Simulation summary

| Crystal | Symmetry | Theory | Remark | Magnetic moment per atom [μB per atom] |
|---|---|---|---|---|
| Sr2CuAgF8 | Fmmm | HSE06 | - | 0.17 |
| tetragonal MnSr2O2F2 | I4/mmm | r2SCAN | not the ground state; doubtful: the run may have ended in a false, metastable or unconverged electronic or spin state | 0.45 |